Computed values

At the r2SCAN+U shifted to the HSE06 gap level, monoclinic Co3Mn3Ti2O16 (Cm) shows a long-wavelength limit of the optical refractive index n∞ of 2.63, an electronic part of the relative permittivity (εel) of 6.91, a refractive index at 589 nm of 2.87, a long-wavelength birefringence of 0.182, a Δn at 589 nm of 0.235 and a photon energy hν at the 1 per micron onset of direct absorption of 2.70 eV. According to r2SCAN+U shifted to the HSE06 gap, monoclinic Rb3Ni2PaO6 (C2/m) has a long-wavelength limit of the optical refractive index n∞ of 1.91, an electronic part of the relative permittivity (εel) of 3.65, a refractive index at 589 nm of 1.94, a long-wavelength birefringence of 0.073, a Δn at 589 nm of 0.080 and an Abbe number of 40. According to r2SCAN+U shifted to the HSE06 gap, monoclinic Tl2AgUBr8 (P2/m) has a long-wavelength limit of the optical refractive index n∞ of 2.02, an electronic part of the relative permittivity (εel) of 4.07, a refractive index at 589 nm of 2.13, a long-wavelength birefringence of 0.130, a Δn at 589 nm of 0.157 and a photon energy hν at the 1 per micron onset of direct absorption of 1.82 eV. At the r2SCAN shifted to the HSE06 gap level, triclinic CsMnTiS3 (P-1) shows a long-wavelength limit of the optical refractive index n∞ of 2.47, an electronic part of the relative permittivity (εel) of 6.10, a refractive index at 589 nm of 2.77, a long-wavelength birefringence of 0.471, a Δn at 589 nm of 1.036 and a photon energy hν at the 1 per micron onset of direct absorption of 1.92 eV. At the r2SCAN+U shifted to the HSE06 gap level, CrGeMoO6 (P42nm) shows a long-wavelength limit of the optical refractive index n∞ of 2.39, an electronic part of the relative permittivity (εel) of 5.72, a refractive index at 589 nm of 2.58, a long-wavelength birefringence of 0.102, a Δn at 589 nm of 0.052 and a photon energy hν at the 1 per micron onset of direct absorption of 2.38 eV. At the r2SCAN shifted to the HSE06 gap level, monoclinic K2LiVO4 (C2/m) shows a long-wavelength limit of the optical refractive index n∞ of 1.75, an electronic part of the relative permittivity (εel) of 3.08, a refractive index at 589 nm of 1.79, a long-wavelength birefringence of 0.019, a Δn at 589 nm of 0.020 and an Abbe number of 33. According to r2SCAN+rVV10 shifted to the HSE06 gap, triclinic C17H16N4O2 (P-1) has a long-wavelength limit of the optical refractive index n∞ of 1.76, an electronic part of the relative permittivity (εel) of 3.08, a refractive index at 589 nm of 1.80, a long-wavelength birefringence of 0.248, a Δn at 589 nm of 0.271 and an Abbe number of 26. At the r2SCAN shifted to the HSE06 gap level, CaHf15O31 (P1) shows a long-wavelength limit of the optical refractive index n∞ of 2.08, an electronic part of the relative permittivity (εel) of 4.31, a refractive index at 589 nm of 2.11, a long-wavelength birefringence of 0.043, a Δn at 589 nm of 0.046 and an Abbe number of 47. At the r2SCAN shifted to the HSE06 gap level, orthorhombic Na3POSe3 (Cmc21) shows a long-wavelength limit of the optical refractive index n∞ of 2.03, an electronic part of the relative permittivity (εel) of 4.14, a refractive index at 589 nm of 2.13, a long-wavelength birefringence of 0.212, a Δn at 589 nm of 0.263 and an Abbe number of 14. At the r2SCAN+rVV10 shifted to the HSE06 gap level, monoclinic Rb2Na3InBr6 (C2/m) shows a long-wavelength limit of the optical refractive index n∞ of 1.80, an electronic part of the relative permittivity (εel) of 3.23, a refractive index at 589 nm of 1.85, a long-wavelength birefringence of 0.030, a Δn at 589 nm of 0.033 and an Abbe number of 19. At the r2SCAN+rVV10 shifted to the HSE06 gap level, monoclinic PaSeBr2 (P21/m) shows a long-wavelength limit of the optical refractive index n∞ of 2.06, an electronic part of the relative permittivity (εel) of 4.24, a refractive index at 589 nm of 2.14, a long-wavelength birefringence of 0.156, a Δn at 589 nm of 0.184 and a photon energy hν at the 1 per micron onset of direct absorption of 2.56 eV. According to r2SCAN+U shifted to the HSE06 gap, triclinic Ba2MgMo4O10(SeO3)4 (P1) has a long-wavelength limit of the optical refractive index n∞ of 2.02, an electronic part of the relative permittivity (εel) of 4.07, a refractive index at 589 nm of 2.09, a long-wavelength birefringence of 0.072, a Δn at 589 nm of 0.095 and a photon energy hν at the 1 per micron onset of direct absorption of 2.02 eV.